Computed values

Q: What does GGA-PBE give for MgPb$_4$SnSe$_5$S (Pm)?
A: The mean bond length at the S site for 6-fold coordination is 2.959 angstrom and the mean bond length at the Se site for 6-fold coordination is 3.055 angstrom.

Q: What does r²SCAN give for CrGe$_2$Se$_2$S (Immm)?
A: The mean bond length at the S site for 6-fold coordination is 2.681 angstrom.

Q: What does GGA-PBEsol give for Ga2Sb2SeSTe4 (Imm2)?
A: The mean bond length at the S site for 6-fold coordination is 2.901 angstrom.

Task: estimate the PBE+D3(BJ) result for Sb8SeSTe10 (P-1).
Answer: mean bond length at the S site for 6-fold coordination 2.973 angstrom